Computed values

Formula  System  Functional  Remark  Shortest Ni–Al bond [angstrom]  Maximum Ni–Al bond length [angstrom]  Smallest bond length d(Ni–Ni) [angstrom]  Longest Ni–Ni bond length [angstrom]  Length of the Ni-Cl bond to the adsorbed species [angstrom]
pristine NiAl(110)  surface Ni atom (bonded to 6 Al and 4 Ni, and to Cl of the adsorbate; 0.2 Å below the adsorbate-free surface's top heavy atom; one of 2 alike) beside reacted Cl2 (split into 2 × Cl (on Al and Ni)), θ = 1.08 nm⁻²  r2SCAN+rVV10  other products may be lower  2.36  2.61  2.72  3.03  2.36